Simulation summary

HSE06 ΔSCF on r2SCAN geometries predicts that a Zn atom (with a share of the trapped electrons; neighbours O at 2.05, 2.08 and 2.34 Å; H at 2.16 Å; nearest metal Zn at 2.52 Å; 1.7 Å from the defect) at an O vacancy holding one H (charge -1; as H on metal; the missing O was bonded to 1 In and 3 Zn; nearest metals Zn at 1.7 Å, Zn at 1.9 Å, In at 2.1 Å, Zn at 2.6 Å and Zn at 2.9 Å) in a-InZnO (In:Zn = 1:5) (remark: not checked against measurements; a learned potential made the glass; it may ionize in a larger cell; metals trap two of the electrons, and in HSE06 such forms are almost never as stable as charge +1; without the cell's charged background, about 0.2 eV higher per unit of positive charge) has a Zn 2p binding energy relative to the average for zinc in the defect-free film of -0.32 eV.